First-principles data

WC run on InAlPAs (space group R3m, #160), substitutional Zn impurity at the In site, 1 in 7 finished: calculated largest energy gap near the Fermi level = 1.317 eV, calculated electronic gap between occupied and empty levels = 0.000 eV
WC run on SrLuCuS3 (space group Cmcm), neutral Lu vacancy, 36-atom cell finished: calculated largest energy gap near the Fermi level = 1.310 eV, calculated electronic gap between occupied and empty levels = 0.000 eV
PBE+D2 run on Cd5S3Se2 (space group R3m, #160), substitutional Cl impurity at the S site (site 1 of 3), 11.1% Cl finished: calculated largest energy gap near the Fermi level = 0.490 eV, calculated electronic gap between occupied and empty levels = 0.000 eV
DFT-PBEsol run on cubic spinel Ge2SiN4, substitutional Sb impurity at the Si site, 1 in 8 finished: calculated largest energy gap near the Fermi level = 1.590 eV, calculated electronic gap between occupied and empty levels = 0.000 eV
HSE06@PBE run on MoSeTe (space group P-6m2), neutral Te-on-Se antisite, 24-atom cell finished: calculated largest energy gap near the Fermi level = 1.125 eV, calculated electronic gap between occupied and empty levels = 1.125 eV
mBJ run on indium aluminum arsenide (In4AlAs5) (space group Cm, #8), neutral As vacancy defect (site 3 of 5), 30-atom cell finished: calculated largest energy gap near the Fermi level = 0.482 eV, calculated electronic gap between occupied and empty levels = 0.000 eV
LDA+U run on perovskite KNiF3, substitutional Cd impurity at the Ni site, 1 in 6 finished: calculated largest energy gap near the Fermi level = 3.685 eV, calculated electronic gap between occupied and empty levels = 3.685 eV; vs experimental value: undoped KNiF3 (cubic perovskite, Pm-3m): band gap = 6.2 eV (approximate value)
DFT-PBEsol run on rock-salt LiH, substitutional Pd impurity at the Li site, 1 in 27 finished: calculated largest energy gap near the Fermi level = 0.772 eV, calculated electronic gap between occupied and empty levels = 0.000 eV